Simulation summary

r2SCAN run on InGaZnO4 in a low-density amorphous state at 5.53 g/cm³, In atom (neighbours O at 2.10, 2.11 and 2.13 Å; nearest metal Zn at 3.08 Å; 2.24 Å from the defect) with the most spin in its sphere at an O vacancy holding one H (charge 0; as H on metal; the missing O was bonded to 1 In, 1 Ga and 2 Zn; nearest metals Ga at 1.9 Å, Zn at 2.0 Å, In at 2.2 Å, Zn at 2.7 Å and Ga at 3.5 Å) (remark: not checked against measurements; a learned potential made the glass; it may ionize in a larger cell; this method's Ga and In couplings were 30 to 70% too small in two measured radicals; the isotropic part lacks core polarization; this form is never the stable one in HSE06) finished: Fermi contact term for ¹¹⁵In = 6566 MHz, principal ¹¹⁵In hyperfine coupling constant of least magnitude = 6486 MHz, principal ¹¹⁵In hyperfine coupling constant of intermediate magnitude = 6488 MHz, ¹¹⁵In hyperfine coupling tensor principal component (largest in magnitude) = 6725 MHz